Within SCAN, CrO(PO4) in P4/n is found to have a computed band gap of 1.8 eV. lithium ditellurite (Li$_2$Te$_2$O$_5$) in P2$_1$ was studied in r²SCAN, where its density equals 4.78 g/cm³, its energy above competing phases equals 67 meV/atom and its cohesive energy equals 3.91 eV/atom. Within a learned potential, on slabs that it relaxed and DFT didn't, the neodymium cobalt silicide NdCoSi in P4/nmm is found to have a mean surface energy of the equilibrium shape, from slabs that a learned potential relaxed and DFT didn't of 1.26 J/m², a share of the equilibrium shape on its main form of face, from slabs that a learned potential relaxed and DFT didn't of 43 %, a flatness of the equilibrium shape, from slabs that a learned potential relaxed and DFT didn't of 1.94, an elongation of the equilibrium shape, from slabs that a learned potential relaxed and DFT didn't of 1 and a sphericity of the equilibrium shape, from slabs that a learned potential relaxed and DFT didn't of 0.86. K$_{19}$BaO(CN$_2$)$_8$F$_3$ in Cm was studied in r²SCAN+rVV10, where its volume equals 18 Å³/atom. Within r²SCAN, Ru$_2$PtZn$_2$Ga$_4$ intermetallic in I4/mmm is found to have a density of 10.58 g/cm³, a cohesive energy of 3.97 eV/atom and a states at Fermi level of 0.334 per eV per atom. Ca$_{15}$Ge$_{17}$O$_{48}$ in P1 was studied in r²SCAN, where its density equals 4.45 g/cm³ and its cohesive energy equals 5.38 eV/atom. Within r²SCAN+rVV10, against HSE06's band edges, K$_{\mathrm{Ba}}$ in BaLaHOF$_2$ in P2$_1$/m is found to have a defect's deepest level, from the nearer band edge of 2.26 eV, a defect's donor level, below the conduction-band bottom of 3.02 eV and a defect's acceptor level, above the valence-band top of 2.26 eV. Mg$_4$S$_5$Cl$_6$ in P$\bar{1}$ was studied in r²SCAN, where its bulk modulus equals 12 GPa. the nickel copper carbide Ni$_5$Cu$_{10}$C$_2$ in P$\bar{3}$m1 was studied in r²SCAN (remark: the magnetic order is undecided), where its largest atomic moment equals 0.81 μB, its magnetisation equals 0.06 T, its size of the spin polarisation at Fermi level equals 11 % and its lead of parallel spins over the best other order equals 0.0 meV per magnetic atom. BeAl$_{14}$SiC$_{12}$ in Cm was studied in SCAN, where its net moment equals 0.0 μB/atom. Within r²SCAN, neutral V$_{\mathrm{O}}$ in platinum titanium oxide PtTiO$_4$ in Cmmm (O-rich chemical potentials) is found to have a defect formation energy of 2.7 eV. Within HSE, Ga$_3$AsSe$_3$ in Cm is found to have a computed least direct gap of 1.36 eV. Measurements on Ga2.25As0.75Se2.25 (alloy, sphalerite, F-43m) find a band gap of 1.7 eV (conductivity and Hall vs temperature). (COS)$_2$(CO$_2$)$_9$ in P$\bar{1}$ was studied in r²SCAN+rVV10, where its shear modulus equals 4 GPa and its Young's modulus equals 11 GPa. Mg3Ta4O12F2 in P21/c was studied in r²SCAN, where its shear modulus equals 87 GPa and its Young's modulus equals 221 GPa. The (102) surface of ScFeSi in Pnma was studied in r²SCAN, where its surface energy equals 1.9 J/m2. Within r²SCAN, the (001) surface of Sr3Ir8PbGe6Si2 in P4mm is found to have a surface energy of 0.3 J/m2.